Computed values

## uranium oxysulfide (P4/nmm)
r²SCAN results
electrons per atom (filled shells, U 6d): 1.6
band centre from the Fermi level (filled shells, U 6d): -4.75 eV
electrons per atom (filled shells, U 5f): 2.8
band centre from the Fermi level (filled shells, U 5f): -1.24 eV
electrons per atom (filled shells, O 2p): 4.6
band centre from the Fermi level (filled shells, O 2p): -5.04 eV